monoclinic SrAsH (space group P2₁/m, monoclinic) by PET-OMat-S (machine-learned potential) (remark: without LO-TO splitting) => top optical phonon 1884 cm⁻¹